DFT results

Task: estimate the RPBE on r2SCAN geometries result for Mn substituting for Nb at the (112) coherent twin boundary in niobium metal (Im-3m, No. 229) (after a lateral shift from the ideal structure) (remark: not checked against measurements; the reference site may not be converged; this method finds another magnetic state).
Answer: E_seg at the site nearest the fault plane, negative for binding -0.046 eV

Task: estimate the LC-ωPBE-D3(BJ)/SMD//B3LYP-D4 result for SiF2(SiH3)2 + H3PO4 → SiF2(SiH3)(OP(O)(OH)2) + SiH4 in water (1 mol dm⁻³ in pure water, undissociated forms, no explicit solvent) (remark: checked against only a few measurements).
Answer: ΔG_rxn at 25 °C -105.8 kJ mol⁻¹

Task: estimate the r2SCAN+rVV10 result for the Ruddlesden-Popper phase Sr2TiO4 with 2 Ca substituted for Sr in a cell of 4 formula units (lowest-energy arrangement identified, zero stress, space group Cm (No. 8)) (remark: not checked against measurements; its symmetry isn't settled).
Answer: calculated band gap 2.4 eV

Q: What does RPBE//rev-vdW-DF2 give for the reaction RuF* → Ru* + F* on Ru(0001) precovered with 9.8 NH per nm² (simulation cell of 1.02 nm² in the surface plane) (remark: this method puts whole depositions too far uphill; the layer rearranges into a higher form than its reference, and a lower one may exist)?
A: The ΔrE for separately adsorbed species is 1.00 eV.